Calculated properties

| formula | space group | method | remark | density of states within about 0.4 eV of the Fermi level [states/eV per atom] |
|---|---|---|---|---|
| CsLaBi₂O₇ | P4/mmm, tetragonal | r2SCAN | doubtful | 0.086 |